Computed values

At the r2SCAN+rVV10//rev-vdW-DF2 level, the reaction H2O* → OH* + H* on Si-terminated tetragonal MoSi2(112) precovered with 12.1 O per nm² (1.24 nm² cell) (remark: the same calculation in rev-vdW-DF2 missed its lab check on clean surfaces' barriers; the layer has a lower arrangement that the search missed; the surface itself rearranges; may include a further rebuilding of the surface; any barrier to entering the layer is left out) shows a saddle-point energy with respect to the gaseous reactant of -0.79 eV.
According to optB88-vdW//rev-vdW-DF2, the reaction Rh(acac)(cod)* → Rh(CH3C(O)CHC(CH2)O)(cod)* + H* on Rh(111) precovered with 3.8 NH per nm² (1.57 nm² cell, acac: acetylacetonate, cod: 1,5-cyclooctadiene) (remark: the same calculation in rev-vdW-DF2 missed its lab check on clean surfaces' barriers; the barrier may be too high, as the path starts above the reactants' lowest state; any barrier to entering the layer is left out) has a saddle-point energy with respect to the gaseous reactant of -1.18 eV.
According to RPBE//rev-vdW-DF2, the reaction Ru(dmbd)(CO)3* → Ru(CO)3* + dmbd* on Ru(0001) precovered with 7.5 NH per nm² (1.59 nm² cell, dmbd: 2,3-dimethylbutadiene) (remark: a lower path may have been missed; only an estimate, as no saddle converged) has a saddle-point energy with respect to the gaseous reactant of 0.84 eV.
According to rev-vdW-DF2, the reaction AlCl2I* → AlClI* + Cl* on Al/Ni-terminated NiAl(110) (remark: this method missed its lab check) has a saddle-point energy with respect to the gaseous reactant of -1.34 eV.
At the rev-vdW-DF2 level, N2H4(ads) → 2 NH2(ads) on Mo(110) with 10.7 preadsorbed F atoms per nm² (1.12 nm² cell) (remark: this method missed its lab check on clean surfaces' barriers; the layer has a lower arrangement that the search missed; any barrier to entering the layer is left out) shows a saddle-point energy with respect to the gaseous reactant of -1.48 eV.
According to optB88-vdW//rev-vdW-DF2, dissociation of adsorbed CH2NH into CHNH* and H* on Si-terminated TaSi2(10-12) (remark: the same calculation in rev-vdW-DF2 missed its lab check) has a saddle-point energy with respect to the gaseous reactant of -1.10 eV.
At the r2SCAN+rVV10//rev-vdW-DF2 level, the decomposition of surface-bound NH3 to surface-bound NH2 and H on Ir(111) with 13.6 coadsorbed F atoms per nm² (1.03 nm² cell) (remark: the same calculation in rev-vdW-DF2 missed its lab check on clean surfaces' barriers; any barrier to entering the layer is left out) shows a saddle-point energy with respect to the gaseous reactant of -0.99 eV.
According to RPBE//rev-vdW-DF2, the reaction Ti(N(CH3)2)2Cl2* → Ti(CH3NCH2)(N(CH3)2)Cl2* + H* on Si-terminated C54-TiSi2(111) (remark: the barrier may be too low, as DFT didn't follow the whole path) has a saddle-point energy with respect to the gaseous reactant of 1.51 eV.
At the RPBE//rev-vdW-DF2 level, dissociation of adsorbed CH3Cl into CH3* and Cl* on Si-terminated NbSi2(10-12) shows a saddle-point energy with respect to the gaseous reactant of 0.86 eV.
At the RPBE//rev-vdW-DF2 level, the reaction cyclo[CH(CH2CH3)CH2CH2CH2CH2]* → cyclo[C(CH2CH3)CH2CH2CH2CH2]* + H* on Al-terminated RuAl(100) shows a saddle-point energy with respect to the gaseous reactant of 2.16 eV.
At the RPBE//rev-vdW-DF2 level, the reaction cyclo[C(CH2CH3)(SiH3)CHCHCHCH]* → cyclo[C(CH2CH3)(SiH2)CHCHCHCH]* + H* on Si-terminated CoSi2(111) shows a saddle-point energy with respect to the gaseous reactant of 1.44 eV.